Calculated properties

| formula | symmetry | system | functional | elastic strain energy [meV per atom] | average in-plane stress (σxx + σyy)/2 (tensile > 0) [GPa] |
|---|---|---|---|---|---|
| CsHO | Cmc21 | +1.5% biaxial strain in the (001) plane | DFT-r2SCAN | 0.736 | 0.433 |
| rhombohedral ordered AlP0.5As0.5 | R-3m, rhombohedral | +2.4% equibiaxial strain in (0001), other strain components zero | PET-OMat-S (machine-learned potential) | 13.04 | 4.612 |